Calculated properties

G0W0@r2SCAN (with r2SCAN's spin-orbit coupling added) predicts that Cd2GeSiAs4 in I-4 has a calculated min. direct gap (G0W0, incl. SOC) of 0.98 eV and a calculated offset of the smallest direct gap above the band gap in G0W0 with SOC of 0.00 eV.
r²SCAN predicts that the (100) facet of monoclinic Ca2 Hf3 O8 in C2/m, No. 12 has an IP of 4.48 eV.
Boltzmann equation in the hybrid HSE06 gives tetragonal ordered BeSe0.5S0.5 in P-4m2, No. 115 a coherence (tunnelling) conductivity normalised to total κ_L at 300 K (HSE06 + BTE) of 0.08 %, a lattice thermal conductivity anisotropy ratio κ_max/κ_min at 300 K (BTE, HSE06) of 1.39, a HSE06 lattice thermal conductivity along the least conductive direction at 300 K of 67.0 W m-1 K-1, a mean frequency-normalised phonon linewidth at 300 K from HSE06 Boltzmann transport of 0.24 % and a HSE06-BTE ⟨κ_l⟩ at 300 K of 84.21 W m-1 K-1.
r2SCAN+rVV10 predicts that RhTa5O14 in P-1 has a net magnetization of 0.00 μB/atom.
Boltzmann equation in PET-MAD, on a structure that the potential relaxed and DFT didn't predicts that cubic mercury sulfide in F-43m, No. 216 (temperature: 300) has an average phonon broadening relative to mode frequency at 300 K from the BTE with a machine-learning force field of 12.68 %.
r²SCAN gives trigonal B4 C3 Hf1 Ti4 in P-3m1, No. 164 a mean atomic volume of 9.7 Å³ per atom.
r2SCAN with the coupling to phonons predicts that Ba2Pt2Au in Immm has an electronic specific heat coefficient γ calculated with r2SCAN of 5.07 mJ/(mol K²).
r2SCAN+rVV10 gives tetragonal Bi3 O2 Sr7 in I4/mmm, No. 139 a K_0 of 40 GPa.